Simulation summary

[r2SCAN] tetragonal RhNi4 (I4/m), (110) slab, 11.9 Å slab: net magnetization = 0.84 Bohr magnetons per atom
[PBEsol] monoclinic VMo3Ge5Si3 (Pm), Al_Ge (site 1 of 5), 1 out of 10: average DOS within approximately ±0.4 eV of the Fermi level = 0.365 states/eV per atom
[r2SCAN] Co4Cu, (110) film, about 12 Å thick ({210} on the underlying cubic axes), with Pt for the outermost Co: average DOS within approximately ±0.2 eV of the Fermi level = 0.817 states/eV per atom, spin polarization near the Fermi level = -67.49 %, maximum site-projected spin moment = 2.138 μ_B
[r2SCAN+SOC] TiMoC (R3m), N substituting for C (site 2 of 2), 1 in 8: average DOS within approximately ±0.4 eV of the Fermi level = 0.672 states/eV per atom
[HSE06] monoclinic Au2Ag3 (C2/m), (001) slab, 13.6 Å slab (remark: doubtful: it includes the strain energy of another functional's geometry): surface formation energy = 0.94 J m⁻²
[r2SCAN] zinc-blende MgTe, Si_Te, 1 out of 16: lattice constant a = 6.453 Å, ⟨d⟩ from the doped site to its 4 NNs = 2.717 Å, lattice volume change on a per-atom basis = -0.580 %
[HSE06] Mg4ZnSe5 (I-4m2), (100) surface, 6.2 Å film: EA = 3.16 eV
[HSEsol] L12 Ni3Al, (311) slab, 4.2 Å slab (remark: doubtful: it includes the strain energy of another functional's geometry): surface formation energy = 2.51 J m⁻²
[r2SCAN] Ta3Mo8 (C2/m), (001) surface, 11.9 Å film: average nearest-neighbor distance ⟨dNN⟩ = 2.635 Å, film thickness t from the outermost nuclear positions = 10.99 Å, shortest interatomic contact = 2.531 Å
[revM11] trigonal Mg3Nb6O11 (P-3m1), Gd_Nb, 1 out of 12 (remark: doubtful): net μ_spin per cell = 6 μ_B, maximum site-projected spin moment = 6.919 μ_B
[r2SCAN+D3(BJ)-ATM] monoclinic ordered Hf0.6Ti0.4Se2 (C2/m), nanosheet, 1 layer thick: calculated VBM–CBM gap = 0.25 eV
[r2SCAN] Y5PtSe4 (Fmmm): lattice constant a = 5.740 Å, lattice constant b = 5.741 Å, unit-cell edge length c = 29.40 Å
[r2SCAN] monoclinic PdTeSe (P21/m): ΔHf = -0.32 eV/atom
[r2SCAN+D3(BJ)] monoclinic ReMoVSe5Te (Cm): mass density = 7.474 g/cc, average nearest-neighbor distance ⟨dNN⟩ = 2.510 Å, lattice constant a = 16.36 Å, lattice constant b = 3.321 Å, unit-cell edge length c = 7.671 Å, lattice parameter β (conventional cell) = 114.2 deg
[r2SCAN] orthorhombic Ta4Ga2N (Pbam), (100) slab, 10.8 Å slab: surface formation energy = 2.81 J m⁻²
[r2SCAN] Al2BPAs2 (P3m1): conduction-band effective mass = 0.17 m0
[LDA] tetragonal MoRu4Al3 (I4/mmm), Ir_Ru, 1 out of 16 (remark: doubtful): average DOS within approximately ±0.4 eV of the Fermi level = 0.431 states/eV per atom
[r2SCAN] stannite-type Cu2HgSiTe4, Pb_Si, 1 out of 4: calculated ε(lowest unoccupied) − ε(highest occupied) = 0.000 eV
[PBEsol] monoclinic V2W5 (C2/m), (001) slab, 20.6 Å slab: average DOS within approximately ±0.2 eV of the Fermi level = 0.601 states/eV per atom
[DD-r2SCANH] Ag3NO3Se (R3c): calculated maximum bandgap in the neighbourhood of the Fermi energy = 2.345 eV, calculated ε(lowest unoccupied) − ε(highest occupied) = 2.345 eV
[PBEsol] Ti3Co2Cu3 (P-62m), (10-10) surface, 5.6 Å film: surface formation energy = 2.72 J m⁻²
[r2SCAN+rVV10] trirutile ZnTa2O6, Cd_Ta, 1 out of 8: net μ_spin per cell = 2.927 μ_B, maximum site-projected spin moment = 0.351 μ_B
[HSE06] orthorhombic ordered Mg0.4Cd0.6Se0.4Te0.6 (Imm2), (010) slab, 4.5 Å slab: E_vac − E_VBM = 6.11 eV
[r2SCAN] tetragonal BaCaSb (P4/nmm), (001) slab, 17.6 Å slab: WF = 2.20 eV